tetragonal RbNaO in P4/nmm, No. 129, (100) facet, RbNaO-terminated, with RbNaO beneath, from the bulk band edges; HSE; ionisation energy: 3.25 eV
monoclinic Mg2Ni3O8 in C2/m, No. 12, (100) facet, Mg-terminated, with 4 O beneath, from the bulk band edges; r²SCAN+U; ionisation energy: 9.08 eV
Bi12SnO20 in I23, (110) surface, ending in half a plane of Bi over 3 O, from the bulk band edges; r²SCAN; ionisation energy: 5.69 eV
tetragonal KNaNdNbO5 in P4/nmm, No. 129, (101) facet, terminated by a half-occupied layer of Na, with a half-occupied layer of Na and 2 O beneath, from the bulk band edges; HSE (remark: 4f levels left out); ionisation energy: 5.17 eV
triclinic Ag2CdZn3Ga2S8 in P1, No. 1, (011) facet, Ag-terminated, with S beneath, from the bulk band edges; HSE; ionisation energy: 6.66 eV
HgCdTe2 in R3m, (01-18) surface, ending in HgCdTe2 over HgCdTe2, from the bulk band edges; HSE; ionisation energy: 5.41 eV
triclinic Rb2UO2Cl4·2H2O in P-1, No. 2, (010) facet, Cl-terminated, with H beneath, from the bulk band edges; HSE; ionisation energy: 8.11 eV
rhombohedral scandium sesquisulfide (Sc2S3) in R-3, No. 148, (10-11) facet, terminated by a half-occupied layer of Sc, with S and S beneath, from the bulk band edges; HSE; ionisation energy: 6.17 eV
rhombohedral NaTmS2 in R-3m, No. 166, (10-11) facet, terminated by a half-occupied layer of Na, with S beneath, from the bulk band edges; HSE (remark: 4f levels left out); ionisation energy: 5.73 eV
triclinic Ca2(Se2O5)(SeO3) in P-1, No. 2, (001) facet, O-terminated, with SeO beneath, from the bulk band edges; r²SCAN; ionisation energy: 6.63 eV
cubic CaPd3Ti4O12 in Im-3, No. 204, (110) facet, terminated by 2 O, with O beneath, from the bulk band edges; HSE; ionisation energy: 6.81 eV
monoclinic CoGeS in P21/c, No. 14, (100) facet, S-terminated, with Co beneath, from the bulk band edges; HSE; ionisation energy: 5.37 eV
hexagonal SrTa4O11 in P6322, No. 182, (10-12) facet, O-terminated, with Ta2O, O and 5 O beneath, from the bulk band edges; HSE; ionisation energy: 7.88 eV
chalcocyanite (copper(II) sulfate), (010) facet, terminated by a half-occupied layer of O, with a half-occupied layer of SO2, a half-occupied layer of O and Cu beneath, from the bulk band edges; r²SCAN; ionisation energy: 8.81 eV
monoclinic GaP2O6F in C2/c, No. 15, (10-1) facet, PO-terminated, with GaO4F beneath, from the bulk band edges; r²SCAN; ionisation energy: 10.36 eV
antifluorite distrontium silicide, (110) facet, terminated by a half-occupied layer of Sr2Si, with Sr2Si beneath, from the bulk band edges; r²SCAN; ionisation energy: 3.00 eV